First-principles data

Pb$_5$Sb$_2$S$_8$ (P-3m1) | r2SCAN+rVV10 | nearest neighbours (Sb–S): 2.69 Å | nearest neighbours (Pb–S): 2.94 Å
EuF2 (Fm-3m), (111) surface, ending in F over Eu | r²SCAN | surface energy: 0.43 J/m2
ordered Mg$_{0.25}$Hg$_{0.75}$Te (P-43m), Te$_{i}$ | r2SCAN+rVV10 with HSE06 band edges | transition level above valence band (+2/0): 0.32 eV | transition level below conduction band (+2/0): 0.45 eV
MnGaSn(001) surface (I4/mmm), Sn termination above Ga | r²SCAN | outer atoms move out from slab middle (Sn): 0.22 Å
ordered Mg$_{0.5}$Zn$_{0.5}$Te (P-4m2), Li$_{Mg}$ | r2SCAN+rVV10 with HSE06 band edges (remark: further charges may be stable) | unpaired electrons (charge 0): 1 | unpaired electrons (charge -1): 0.00
BiVO4 (Pbcn), (001) surface, ending in O over O and BiV | r²SCAN | calculated gap at face: 2.79 eV
RbC4N5 (P21/c), C vacancy, site 4e at 0.45 0.74 0.65, in equilibrium with the phases into which the crystal would decompose | r2SCAN with HSE06 band edges | formation energy with Fermi level in mid gap: 1.75 eV
MgCoP$_4$O$_{12}$(11-1) surface (C2/c), O termination above Mg, O, PO$_2$, O, O, P$_2$O (out of P$_2$O$_2$) and O and, on the other side, O (out of P$_2$O$_2$) termination above P, O, O, O and 2 O | r2SCAN+U | mean surface energy: 0.75 J/m² | filled surface states above valence top: 0.60 eV | empty surface states below conduction bottom: 0.28 eV | mean tensile surface stress averaged over directions: 0.7 N/m